Simulation summary

Formula	Space group	Method	Remark	Calculated smallest direct gap [eV]
SnSi3	Imm2	LDA	doubtful: the gap is so narrow that the bands may be crossed or inverted	0.180